{"formula": "NaCuS", "sg": "P63/mmc", "xc": "GGA-PBEsol", "formation enthalpy [eV per atom]": -0.7}
{"formula": "NbMnFe", "sg": "Imma", "xc": "MACE-MPA-0 (machine-learned potential)", "formation enthalpy [eV per atom]": -0.2}
{"formula": "GaAl2B2P5", "sg": "R3m", "xc": "r²SCAN", "formation enthalpy [eV per atom]": -0.3}
{"formula": "Zr2FeZn", "sg": "P4/mmm", "xc": "DFT-LDA", "remark": "doubtful: it includes the strain energy of another functional's geometry", "formation enthalpy [eV per atom]": -0.2}
{"formula": "Ga2Al5As5P2", "sg": "R3m", "xc": "GGA-PBEsol", "formation enthalpy [eV per atom]": -0.4}
{"formula": "AlInSSe2", "sg": "Cc", "xc": "PET-OMAD-S (machine-learned potential)", "formation enthalpy [eV per atom]": -0.7}
{"formula": "ZrHf3N4", "sg": "I4/mmm", "xc": "PET-MAD-S 1.6 (machine-learned potential)", "formation enthalpy [eV per atom]": -1.9}
{"formula": "SrAgPdGe2", "sg": "I-4m2", "xc": "TM", "formation enthalpy [eV per atom]": -0.5}
{"formula": "NaBiTi2O6", "sg": "Pmm2", "xc": "r²SCAN", "formation enthalpy [eV per atom]": -2.7}
{"formula": "W3Ir5", "sg": "Amm2", "xc": "MACE-MPA-0 (machine-learned potential)", "formation enthalpy [eV per atom]": -0.3}
{"formula": "In7AlSb8", "sg": "F-43m", "xc": "HSE", "formation enthalpy [eV per atom]": -0.2}
{"formula": "Fe2GeS4", "sg": "I-42m", "xc": "vdW-DF-cx", "remark": "doubtful: it includes the strain energy of another functional's geometry", "formation enthalpy [eV per atom]": -0.4}
{"formula": "Cs2NaInH6", "sg": "Fm-3m", "xc": "r²SCAN", "formation enthalpy [eV per atom]": -0.2}
{"formula": "CdZn3W4Se16", "sg": "P2", "xc": "r²SCAN", "remark": "doubtful: it includes the strain energy of another functional's geometry", "formation enthalpy [eV per atom]": -0.3}
{"formula": "Ta6CN5", "sg": "P-31m", "xc": "PET-MAD-S 1.6 (machine-learned potential)", "formation enthalpy [eV per atom]": -1.2}
{"formula": "Pt2CoIn", "sg": "P4/mmm", "xc": "GGA-PBEsol", "formation enthalpy [eV per atom]": -0.2}